Simulation summary

Calculations on AlCInTe in R3m, #160 with DFT-PBE yield a reciprocal of the direction-averaged inverse hole effective mass of 0.184 mₑ.

Calculations on hexagonal La2O3 in P-3m1, #164 with DFT-PBEsol yield a calculated E_g of 3.8 eV. Measurements on it find a band gap of 5.5 eV.